| compound | symmetry | case | functional | remark | result |
|---|---|---|---|---|---|
| SnGeSeTe | R-3m | R-3m order with 12% unlike pairs | r2SCAN | - | electronic density of states near the Fermi level (within about 0.4 eV) 0.096 states/eV per atom; energy measured from that of the R-3m ordering with an unlike-pair fraction of 25% 1.017 meV/atom |
| MnSnSb2O8 | Cmmm | - | rMS-RPBEl | not the ground state | electronic density of states near the Fermi level (within about 0.4 eV) 0.158 states/eV per atom; DOS spin polarization near EF 86.30 %; maximum atom-resolved spin moment 4.387 Bohr magnetons |